First-principles data

Sc2TiCu (space group P4/mmm) by DFT (r2SCAN) => intraband plasma frequency 2.92 eV, √⟨v_F²⟩ 2.47 ×10⁵ m/s, product of resistivity and mean free path 15.7 ×10⁻¹⁶ Ω m², lowest plasma frequency ω$_{p}$ 2.40 eV, maximum plasma frequency 3.15 eV, electrical resistivity times electron mean free path (ρ·λ) for transport along the best axis 14.9 ×10⁻¹⁶ Ω m²
zinc (space group No. 166) by DFT (r2SCAN) => intraband plasma frequency 8.91 eV, √⟨v_F²⟩ 15.4 ×10⁵ m/s, product of resistivity and mean free path 9.85 ×10⁻¹⁶ Ω m², lowest plasma frequency ω$_{p}$ 8.24 eV, maximum plasma frequency 10.11 eV, electrical resistivity times electron mean free path (ρ·λ) for transport along the best axis 8.41 ×10⁻¹⁶ Ω m²; vs experiment: Zn (P63/mmc): plasma energy = 10.01 eV
BaIrCuGa (space group R3m) by DFT (r2SCAN) => intraband plasma frequency 4.44 eV, √⟨v_F²⟩ 5.77 ×10⁵ m/s, product of resistivity and mean free path 15.6 ×10⁻¹⁶ Ω m², lowest plasma frequency ω$_{p}$ 2.27 eV, maximum plasma frequency 5.19 eV, electrical resistivity times electron mean free path (ρ·λ) for transport along the best axis 11.8 ×10⁻¹⁶ Ω m²
ZnRu$_{2}$La$_{2}$ (space group No. 15) by DFT (r2SCAN) => intraband plasma frequency 2.00 eV, √⟨v_F²⟩ 3.02 ×10⁵ m/s, product of resistivity and mean free path 41.0 ×10⁻¹⁶ Ω m², lowest plasma frequency ω$_{p}$ 1.71 eV, maximum plasma frequency 2.33 eV, electrical resistivity times electron mean free path (ρ·λ) for transport along the best axis 30.2 ×10⁻¹⁶ Ω m²